Calculated properties

interstitial B at the coincidence interface of Si-terminated CoSi2(111) with Ru(0001), one solute atom per 0.86 nm², matched at 7:13 surface cells, rotated by 5.2°, Ru strained by 2% and 2%; RPBE (remark: the same calculation in r2SCAN missed its lab check; an idealized interface, with no sites tried inside the Ru; the conductor would break within itself first); Rice-Wang change in work of separation per solute atom, solute on the Ru fracture surface (negative if embrittling): 0.04 eV
P at the Σ9 (221)[1-10] symmetric tilt grain boundary in fcc Rh, one solute atom per 0.87 nm²; r2SCAN meta-GGA (remark: only its sign was checked against measurements; the host has moments that may be an artifact); change in Griffith work of interfacial separation per solute atom (Rice-Wang, negative if embrittling), solute at the energetically preferred site on either fracture surface: -0.47 eV; change in work of separation per unit area (solute at its most stable site on either fracture surface): -0.09 J/m2
copper substituted for tungsten at the (112)[1-10] symmetrical tilt grain boundary in C11b-structured WSi₂, 0.82 nm² per solute atom; RPBE (remark: not checked against measurements); Rice-Wang change in work of separation per solute atom, solute left in its as-cleaved position (negative if embrittling): -1.92 eV
Re impurity at the bcc Mo Σ7 (321)[-111] symmetric tilt GB, 0.93 nm² per solute atom; RPBE (remark: only its sign in r2SCAN was checked against measurements); Rice-Wang change in work of separation per solute atom, solute left in its as-cleaved position (negative if embrittling): 0.35 eV